Computed values

crystal	case	method	remark	change in atomic-sphere s occupancy Δns (same atom, with the defect minus without)
amorphous In-Ga oxide (In:Ga = 1:5)	Ga atom (with a share of the trapped electrons; neighbours O at 1.89, 1.91 and 2.02 Å; nearest metal Ga at 2.43 Å; 3.52 Å from the defect) at interstitial H (charge -1; as a hydroxyl; nearest metals Ga at 2.5 Å, In at 2.6 Å, Ga at 2.7 Å, Ga at 3.0 Å and Ga at 3.1 Å)	DFT (r2SCAN)	a learned potential made the glass; metals trap two of the electrons, and in HSE06 such forms are almost never as stable as charge +1	0.15
amorphous In-Ga-Zn oxide (In:Ga:Zn = 1:2:1)	Ga atom (with a share of the trapped electrons; neighbours O at 1.84, 1.92 and 1.94 Å; nearest metal Ga at 2.47 Å; 1.61 Å from the defect) at an O vacancy (charge 0; the missing O was bonded to 3 Ga; nearest metals Ga at 1.6 Å, Ga at 1.6 Å, Ga at 2.4 Å, Ga at 3.2 Å and Zn at 3.4 Å)	DFT (r2SCAN)	a learned potential made the glass	0.09
a-Ga-Zn-O (cation ratio Ga:Zn = 1:5)	Zn atom (with a share of the trapped electrons; neighbours O at 1.99, 2.00 and 2.12 Å; nearest metal Zn at 2.46 Å; 1.77 Å from the defect) at an O vacancy holding one H (charge -1; as H on metal; the missing O was bonded to 4 Zn; nearest metals Zn at 1.4 Å, Zn at 1.6 Å, Zn at 1.8 Å, Zn at 2.2 Å and Zn at 3.6 Å)	DFT (r2SCAN)	a learned potential made the glass; metals trap two of the electrons, and in HSE06 such forms are almost never as stable as charge +1	0.06
amorphous In-Ga-Zn-O (In:Ga:Zn = 5:1:6)	Zn atom (with a share of the trapped electrons; neighbours O at 1.97, 2.01 and 2.03 Å; nearest metal In at 2.56 Å; 4.76 Å from the defect) at interstitial H (charge -1; as a hydroxyl; nearest metals In at 2.2 Å, Zn at 2.4 Å, Zn at 2.5 Å, In at 2.5 Å and In at 2.9 Å)	DFT (r2SCAN)	a learned potential made the glass; metals trap two of the electrons, and in HSE06 such forms are almost never as stable as charge +1; includes a lasting rearrangement of the glass	0.08
amorphous In-Ga-Zn oxide (In:Ga:Zn = 4:2:3)	In atom (with a share of the trapped electrons; neighbours O at 2.11, 2.11 and 2.23 Å; nearest metal In at 2.80 Å; 2.76 Å from the defect) at interstitial H (charge -1; as a hydroxyl; nearest metals In at 2.6 Å, In at 2.7 Å, In at 2.8 Å, In at 2.8 Å and Zn at 3.1 Å)	DFT (r2SCAN)	a learned potential made the glass; it may ionize in a larger cell; metals trap two of the electrons, and in HSE06 such forms are almost never as stable as charge +1; includes a lasting rearrangement of the glass	0.20
amorphous InGaZnO4 of low density (5.53 g/cm³)	In atom (with a share of the trapped electrons; neighbours O at 2.07 and 2.21 Å; nearest metal Ga at 2.78 Å; 3.59 Å from the defect) at interstitial H (charge -1; as a hydroxyl; nearest metals In at 2.6 Å, Ga at 2.6 Å, Ga at 3.1 Å, In at 3.3 Å and Ga at 3.4 Å)	DFT (r2SCAN)	a learned potential made the glass; metals trap two of the electrons, and in HSE06 such forms are almost never as stable as charge +1	0.29
amorphous In-Ga-Zn-O (In:Ga:Zn = 2:1:2)	Ga atom (with a share of the trapped electrons; neighbours O at 1.90, 1.91 and 1.92 Å; nearest metal Ga at 2.57 Å; 1.36 Å from the defect) at an O vacancy (charge 0; the missing O was bonded to 2 Ga and 1 Zn; nearest metals Ga at 1.4 Å, Ga at 1.7 Å, Zn at 2.0 Å, Zn at 3.0 Å and In at 3.2 Å)	DFT (r2SCAN)	a learned potential made the glass	0.09
amorphous In-Ga-Zn-O (In:Ga:Zn = 1:3:6)	In atom (with a share of the trapped electrons; neighbours O at 2.19, 2.19, 2.25, 2.25 and 2.28 Å; nearest metal Zn at 3.01 Å; 3.05 Å from the defect) at interstitial H (charge -1; as a hydroxyl; nearest metals Ga at 2.3 Å, Zn at 2.4 Å, Zn at 2.7 Å, Zn at 2.8 Å and In at 3.0 Å)	DFT (r2SCAN)	a learned potential made the glass; metals trap two of the electrons, and in HSE06 such forms are almost never as stable as charge +1	0.08